Calculated properties

We ran r2SCAN+rVV10 on BCl3 on clean amorphous HfO2 (coverage 0.84 per nm², reacted: split into BCl2 (on Hf and O) and Cl (on Hf), 1 B-Cl bond opened) (remark: not checked against measurements; one small patch, and a learned potential made the glass; other products may be lower) and found that its energy change on reactive adsorption of the gas-phase molecule (negative if exothermic) is -3.41 eV.